Computed values

| Crystal | Symmetry | Theory | Volume [Å³ per atom] |
|---|---|---|---|
| trigonal Na$_{3}$Mo(PO$_{4}$)$_{2}$ | P$\bar{3}$m1 | r2SCAN+U | 12.0 |
| monoclinic Ge$_{3}$TeSe$_{2}$ | P2$_{1}$/m | r2SCAN+rVV10 | 24.8 |